{"formula": "Ti5In4Ga", "sg": "P4/mmm, no. 123", "case": "-1.5% strain applied along the [110] axis", "xc": "r2SCAN", "average lateral strain [%]": 0.484}
{"formula": "AlB2-type plutonium diboride", "case": "+1% strain applied along the [0001] axis", "xc": "PBEsol", "remark": "not the ground state", "average lateral strain [%]": -0.267}
{"formula": "Sr6AgIn", "sg": "I4/mmm", "case": "+0.75% uniaxial strain along [110]", "xc": "r2SCAN", "average lateral strain [%]": -0.222}
{"formula": "Na2MnSnSe4", "sg": "I-4", "case": "+2.4% uniaxial strain along [001]", "xc": "PBEsol", "average lateral strain [%]": -0.732}
{"formula": "Pb7Se3Te4", "sg": "R-3m, no. 166", "case": "-1.6% strain applied along the [0001] axis", "xc": "r2SCAN", "average lateral strain [%]": 0.545}
{"formula": "TiSn2Pt2Se10", "sg": "P3m1, no. 156", "case": "+1.2% strain applied along the [1-100] axis", "xc": "r2SCAN+rVV10", "average lateral strain [%]": -0.455}
{"formula": "LuBiO2", "sg": "R-3m, no. 166", "case": "-1.5% strain applied along the [0001] axis", "xc": "r2SCAN", "average lateral strain [%]": 0.370}
{"formula": "trirutile-type magnesium ditantalate", "case": "+3% strain applied along the [110] axis", "xc": "HSE06", "average lateral strain [%]": -0.349}
{"formula": "Co2Cu5Al", "sg": "R-3m", "case": "+1.5% uniaxial strain along [0001]", "xc": "PBEsol", "average lateral strain [%]": -0.322}
{"formula": "Nb3Te2", "sg": "I4/mmm", "case": "-0.75% uniaxial strain along [110]", "xc": "r2SCAN+D3(BJ)", "average lateral strain [%]": 0.189}
{"formula": "Ta3Cr2Mo4", "sg": "P-3m1, no. 164", "case": "+2.25% strain applied along the [1-100] axis", "xc": "r2SCAN", "average lateral strain [%]": -0.778}
{"formula": "Lu2SnO", "sg": "P4/nmm, no. 129", "case": "+1.5% strain applied along the [110] axis", "xc": "r2SCAN", "average lateral strain [%]": -0.214}
{"formula": "Sn2TiO4", "sg": "P4_2/mbc, no. 135", "case": "-3% strain applied along the [110] axis", "xc": "r2SCAN", "average lateral strain [%]": 0.624}
{"formula": "Ge3Si2C", "sg": "P3m1, no. 156", "case": "+3% strain applied along the [0001] axis", "xc": "r2SCAN", "average lateral strain [%]": -0.452}
{"formula": "gadolinium ditelluride", "sg": "P4/nmm, no. 129", "case": "+1% strain applied along the [001] axis", "xc": "PBEsol", "average lateral strain [%]": -0.199}
{"formula": "Cd3Hg2Zn3S8", "sg": "P3m1, no. 156", "case": "-1% strain applied along the [0001] axis", "xc": "r2SCAN", "average lateral strain [%]": 0.337}
{"formula": "In2S2Te", "sg": "R3m, no. 160", "case": "-0.75% strain applied along the [0001] axis", "xc": "r2SCAN+D3(BJ)", "average lateral strain [%]": 0.127}
{"formula": "β-gallium(II) selenide", "case": "+1% strain applied along the [0001] axis", "xc": "HSE06+D3", "average lateral strain [%]": -0.103}
{"formula": "Co2RuNi2Al5", "sg": "P4mm, no. 99", "case": "-3% strain applied along the [001] axis", "xc": "PBEsol", "average lateral strain [%]": 0.878}
{"formula": "LiNbO3-type magnesium metatitanate", "case": "+1.5% strain applied along the [1-100] axis", "xc": "HSE06", "average lateral strain [%]": -0.418}
{"formula": "α-beryllia", "case": "-2.4% strain applied along the [1-100] axis", "xc": "HSE06", "average lateral strain [%]": 0.481}
{"formula": "MoRh3Al2", "sg": "P4/mmm, no. 123", "case": "+1.5% strain applied along the [001] axis", "xc": "r2SCAN", "average lateral strain [%]": -0.470}
{"formula": "sodium lanthanum titanate", "sg": "P4/mmm, no. 123", "case": "+1.6% strain applied along the [110] axis", "xc": "r2SCAN", "average lateral strain [%]": -0.402}
{"formula": "TiZnAl", "sg": "P6_3/mmc, no. 194", "case": "+1% strain applied along the [1-100] axis", "xc": "r2SCAN", "average lateral strain [%]": -0.233}